{"compound": "rhombohedral ZnSc2O4", "space_group": "R3m, #160", "method": "rigid-ion Morse (force field)", "compression modulus [GPa]": 167}
{"compound": "MgZrZn2", "space_group": "P4/mmm", "method": "SOGGA", "electronic DOS in a window of about ±0.2 eV centered on the Fermi energy [states/eV per atom]": 0.515, "mean Fermi speed [10⁵ m/s]": 5.132}
{"compound": "tetragonal PbSrS2", "space_group": "P4/mmm, #123", "method": "PET-OMat-S (machine-learned potential)", "remark": "without LO-TO splitting", "highest optical phonon frequency at Γ [1/cm]": 197}
{"compound": "cubic AlTe", "space_group": "Fm-3m, #225", "system": "+1.5% [001] uniaxial strain, lateral dimensions fixed", "method": "PBEsol", "lowest zone-center optical phonon frequency (negative if imaginary) [1/cm]": 117.8}
{"compound": "GaAl2NP2", "space_group": "Imm2", "system": "at 4.5 GPa", "method": "r²SCAN", "lowest zone-center optical phonon frequency (negative if imaginary) [1/cm]": 147.0, "lattice thermal conductivity at 300 K, averaged over x, y and z [W/(m K)]": 35.14, "Tr(κ_L)/3 at 300 K with zero isotopic mass variance [W/(m K)]": 35.96}
{"compound": "rhombohedral Zn2Be3SeTe4", "space_group": "R3m, #160", "system": "under uniaxial strain of -1.5% in the [11-20] direction", "method": "SG4", "E_strain [meV/atom]": 1.500, "uniaxial tensile stress (negative in compression) [GPa]": -1.351}
{"compound": "tetragonal In3Sc2La", "space_group": "P4/mmm, #123", "method": "optB88-vdW", "remark": "doubtful: it includes the strain energy of another functional's geometry", "ΔH_f [eV per atom]": -0.46}
{"compound": "monoclinic ZrTiSr2O6", "space_group": "C2/m, #12", "method": "SOGGA", "ΔH_f [eV per atom]": -3.27}
{"compound": "RuCu3", "space_group": "Pmmm", "system": "on the lattice of RuIr3", "method": "TM", "remark": "doubtful: the cell isn't fully relaxed", "calculated E_gap [eV]": 0.00}
{"compound": "tetragonal CdLiKSe2", "space_group": "I-4m2, #119", "system": "in the unit cell of KLiMgSe2", "method": "MVS", "calculated minimum direct band gap [eV]": 2.752}
{"compound": "orthorhombic CuMn5", "space_group": "Cmmm, #65", "method": "vdW-DF", "remark": "doubtful: it includes the strain energy of another functional's geometry", "ΔH_f [eV per atom]": 0.23}
{"compound": "La2Ni2GeAs", "space_group": "P-6m2", "method": "PBEsol", "electronic DOS in a window of about ±0.2 eV centered on the Fermi energy [states/eV per atom]": 0.659, "Voigt–Reuss–Hill shear modulus [GPa]": 37.91, "Hill-averaged Young's modulus [GPa]": 101.1, "elastic stiffness constant C11 [GPa]": 160.1, "elastic stiffness constant C12 [GPa]": 98.99, "elastic stiffness constant C13 [GPa]": 69.52}